According to ωB97X-D3(BJ), gaseous GaCl2(hfac)⁺ (doublet, cation of: dichloro(hexafluoroacetylacetonato)gallium) has a Ga-Cl distance (center to ligand) of 2.077 Å, a Ga-O distance (center to ligand) of 2.041 Å, a Cl-Ga-Cl angle of 141 degrees, a Cl-Ga-O angle of 104 degrees and a O-Ga-O angle of 87 degrees.